Ca2ZnBiN (P4/mmm, tetragonal) by r²SCAN → rms vibrational amplitude of nitrogen in the c direction at 298 K 0.086 Å, root-mean-square displacement of nitrogen perpendicular to the c axis at 298 K 0.091 Å
Na3VOS3 (Cmc2_1, orthorhombic) by r²SCAN → O rms displacement from equilibrium along a, ⟨u_a²⟩^(1/2), at 298 K 0.124 Å, b-axis RMS displacement of O at 298 K 0.135 Å, rms vibrational amplitude of oxygen in the c direction at 298 K 0.111 Å, S rms displacement from equilibrium along a, ⟨u_a²⟩^(1/2), at 298 K 0.129 Å, b-axis RMS displacement of S at 298 K 0.135 Å, rms vibrational amplitude of sulfur in the c direction at 298 K 0.142 Å
Ba12FeSi3S20 (Pm, monoclinic) by r2SCAN+rVV10 → Ba rms displacement from equilibrium along a, ⟨u_a²⟩^(1/2), at 298 K 0.112 Å, b-axis RMS displacement of Ba at 298 K 0.100 Å, rms vibrational amplitude of barium in the c direction at 298 K 0.106 Å, Fe rms displacement from equilibrium along a, ⟨u_a²⟩^(1/2), at 298 K 0.094 Å, b-axis RMS displacement of Fe at 298 K 0.086 Å, rms vibrational amplitude of iron in the c direction at 298 K 0.100 Å
calcite CaCO3 by r²SCAN → rms vibrational amplitude of calcium in the c direction at 298 K 0.095 Å, root-mean-square displacement of calcium perpendicular to the c axis at 298 K 0.098 Å, rms vibrational amplitude of carbon in the c direction at 298 K 0.102 Å, root-mean-square displacement of carbon perpendicular to the c axis at 298 K 0.089 Å, rms vibrational amplitude of oxygen in the c direction at 298 K 0.138 Å, root-mean-square displacement of oxygen perpendicular to the c axis at 298 K 0.116 Å
In2AlCrO6 (R3, rhombohedral) by r2SCAN+U → rms vibrational amplitude of oxygen in the c direction at 298 K 0.072 Å, root-mean-square displacement of oxygen perpendicular to the c axis at 298 K 0.065 Å
BaLa2MnS5 (I4/mcm, tetragonal) by r²SCAN → rms vibrational amplitude of sulfur in the c direction at 298 K 0.107 Å, root-mean-square displacement of sulfur perpendicular to the c axis at 298 K 0.109 Å
Mo2O3 (R-3c) by r2SCAN+U → rms vibrational amplitude of molybdenum in the c direction at 298 K 0.058 Å, root-mean-square displacement of molybdenum perpendicular to the c axis at 298 K 0.059 Å, rms vibrational amplitude of oxygen in the c direction at 298 K 0.075 Å, root-mean-square displacement of oxygen perpendicular to the c axis at 298 K 0.072 Å
ScIr3B4 (P6_3/m, hexagonal) by r²SCAN → rms vibrational amplitude of scandium in the c direction at 298 K 0.060 Å, root-mean-square displacement of scandium perpendicular to the c axis at 298 K 0.060 Å, rms vibrational amplitude of iridium in the c direction at 298 K 0.052 Å, root-mean-square displacement of iridium perpendicular to the c axis at 298 K 0.053 Å, rms vibrational amplitude of boron in the c direction at 298 K 0.073 Å, root-mean-square displacement of boron perpendicular to the c axis at 298 K 0.073 Å